Calculated properties

| compound | symmetry | case | theory | remark | defect formation energy [eV] |
|---|---|---|---|---|---|
| Pd2Ni2AgIn5 | P3m1 | neutral Ni vacancy (site 2 of 2), 30-atom cell, from the pure elements | LDA | doubtful: it includes the strain energy of another functional's geometry | 0.54 |
| Au9CuIn2 | #123 | neutral native gold interstitial, relative to the pure elements, supercell of 24 atoms | HSE06 | doubtful: it includes the strain energy of another functional's geometry | 2.47 |